Cs1 F4 O10 P3 Ti2 (P2/c) was studied in r2SCAN, where its volumetric mass density equals 2.92 g/cm3, its formation energy with respect to competing phases equals -2 meV per atom and its crystal binding energy relative to isolated atoms equals 5.52 eV per atom.
Cd3 Cl4 S1 (P-3m1) was studied in PBE+D3, where its volumetric mass density equals 4.47 g/cm3.
As3 Na1 Th2 (Immm) was studied in r²SCAN+rVV10, where its volumetric mass density equals 7.14 g/cm3, its formation energy with respect to competing phases equals 31 meV per atom and its crystal binding energy relative to isolated atoms equals 5.15 eV per atom.
Li2Pd (P-3m1) (no spin) was studied in r2SCAN, where its volumetric mass density equals 4.79 g/cm3, its crystal binding energy relative to isolated atoms equals 2.77 eV per atom and its total density of states (TDOS) at EF equals 0.229 per eV per atom.
Within r²SCAN+rVV10, Rb4ZnSb2 (R-3m) is found to have a volumetric mass density of 3.33 g/cm3 and a crystal binding energy relative to isolated atoms of 2.05 eV per atom.
Within r²SCAN+rVV10, B1 H2 P1 (P3m1) is found to have a volumetric mass density of 1.69 g/cm3, a formation energy with respect to competing phases of -14 meV per atom and a crystal binding energy relative to isolated atoms of 3.89 eV per atom.
In8 Pb2 Pt1 (P4/mmm) was studied in r2SCAN, where its volumetric mass density equals 8.67 g/cm3, its crystal binding energy relative to isolated atoms equals 2.89 eV per atom and its total density of states (TDOS) at EF equals 0.432 per eV per atom.
Within r2SCAN, In4 K1 (I4/mmm) is found to have a volumetric mass density of 5.52 g/cm3, a formation energy with respect to competing phases of -40 meV per atom, a crystal binding energy relative to isolated atoms of 2.34 eV per atom and a total density of states (TDOS) at EF of 0.24 per eV per atom.
Within r2SCAN, niobium carbide (P6_3/mmc) is found to have a volumetric mass density of 7.34 g/cm3, a crystal binding energy relative to isolated atoms of 7.28 eV per atom and a total density of states (TDOS) at EF of 0.417 per eV per atom. When NbC (NaCl type, Fm-3m) is measured, the cohesive energy is 8.31 eV per atom. When NbC (fcc, Fm-3m) is measured, the density is 7.8 g/cm³ (pyrolytic deposit).
Ga6 Ni1 U2 (Fm-3m) was studied in r2SCAN, where its volumetric mass density equals 9.74 g/cm3, its formation energy with respect to competing phases equals -16 meV per atom, its crystal binding energy relative to isolated atoms equals 4.07 eV per atom and its total density of states (TDOS) at EF equals 0.43 per eV per atom.
Within r2SCAN, ScSn2TaO6 (R3m) is found to have a volumetric mass density of 6.72 g/cm3, a formation energy with respect to competing phases of 129 meV per atom and a crystal binding energy relative to isolated atoms of 6.08 eV per atom.
Lu2 Po4 Sr1 (P2/m) was studied in r²SCAN+rVV10, where its volumetric mass density equals 8.09 g/cm3, its formation energy with respect to competing phases equals 23 meV per atom and its crystal binding energy relative to isolated atoms equals 4.32 eV per atom.
Within r2SCAN, Na2Ga3N3 (P3m1) is found to have a volumetric mass density of 4.03 g/cm3, a crystal binding energy relative to isolated atoms of 3.53 eV per atom and a total density of states (TDOS) at EF of 0.213 per eV per atom.
Ta2 Ti1 (P-3m1) was studied in r2SCAN, where its volumetric mass density equals 12.82 g/cm3, its crystal binding energy relative to isolated atoms equals 6.81 eV per atom and its total density of states (TDOS) at EF equals 1.303 per eV per atom.
Within r²SCAN+rVV10, La4Ge4Br (I-4m2) is found to have a volumetric mass density of 6.13 g/cm3, a formation energy with respect to competing phases of 56 meV per atom, a crystal binding energy relative to isolated atoms of 4.96 eV per atom and a total density of states (TDOS) at EF of 0.43 per eV per atom.
Al1 H6 La1 (R-3m) was studied in r2SCAN, where its volumetric mass density equals 3.69 g/cm3, its formation energy with respect to competing phases equals -52 meV per atom and its crystal binding energy relative to isolated atoms equals 3.12 eV per atom.
Bi1 Lu2 Ni2 (Cmmm) was studied in r2SCAN, where its volumetric mass density equals 11.30 g/cm3, its formation energy with respect to competing phases equals 75 meV per atom, its crystal binding energy relative to isolated atoms equals 4.62 eV per atom and its total density of states (TDOS) at EF equals 0.46 per eV per atom.
Na2 Sb2 Th1 (P-3m1) was studied in r2SCAN, where its volumetric mass density equals 5.45 g/cm3, its formation energy with respect to competing phases equals 6 meV per atom and its crystal binding energy relative to isolated atoms equals 3.46 eV per atom.
Cd1 Ni3 S2 Sn1 (R-3m) was studied in PBEsol, where its volumetric mass density equals 7.21 g/cm3 and its total density of states (TDOS) at EF equals 0.44 per eV per atom.
bismuth vanadate (Pmn2_1) was studied in r2SCAN, where its volumetric mass density equals 6.04 g/cm3 and its crystal binding energy relative to isolated atoms equals 5.11 eV per atom. In experiments on BiVO4 (pucherite, Pbcn), the density is 6.57 g/cm³ (calculated from X-ray cell).
cesium platinide (P-3m1) was studied in r2SCAN, where its volumetric mass density equals 5.55 g/cm3, its formation energy with respect to competing phases equals 139 meV per atom and its crystal binding energy relative to isolated atoms equals 2.36 eV per atom.
K1 Na1 Sn1 (P6_3/mmc) was studied in r²SCAN+rVV10, where its volumetric mass density equals 3.22 g/cm3, its formation energy with respect to competing phases equals 156 meV per atom, its crystal binding energy relative to isolated atoms equals 1.96 eV per atom and its total density of states (TDOS) at EF equals 0.57 per eV per atom.
Within r²SCAN+rVV10, LiAgAs2Te4 (P21/m) is found to have a volumetric mass density of 5.56 g/cm3, a formation energy with respect to competing phases of 78 meV per atom and a crystal binding energy relative to isolated atoms of 2.78 eV per atom.
LiSr2CuH6 (I4/mmm) was studied in r2SCAN, where its volumetric mass density equals 3.88 g/cm3, its formation energy with respect to competing phases equals 27 meV per atom and its crystal binding energy relative to isolated atoms equals 2.79 eV per atom.